| Formula | Theory | Remark | Result |
|---|---|---|---|
| one H2 molecule on free-standing graphene with a divacancy whose 4 rim atoms each carry one H | r2SCAN+rVV10 | r2SCAN+rVV10 missed its lab check on the few such cases measured | energy at the translocation transition state relative to the isolated gas species and membrane 2.60 eV; ΔE_ads in the physisorption well (negative when bound) -0.059 eV; diffusion barrier through the sheet, starting from the physisorption site 2.66 eV |
| one HCl molecule on free-standing monolayer hexagonal BN with a 13-atom nanopore (the three rings meeting at one B) whose 9 rim atoms each bear a single H | r2SCAN+rVV10 | r2SCAN+rVV10 missed its lab check on the few such cases measured; only a gas that has settled in a well meets a barrier | energy at the translocation transition state relative to the isolated gas species and membrane -0.188 eV |
| one H2S molecule on free-standing monolayer H-phase MoS2 with a seven-atom vacancy of one Mo and its six S neighbours | rev-vdW-DF2 on r2SCAN+rVV10 geometries | r2SCAN+rVV10 missed its lab check on the few such cases measured; the empty opening is metastable; one such state, which may not be the lowest | dissociative adsorption energy E_ads,diss, referenced to the gas-phase molecule -3.57 eV |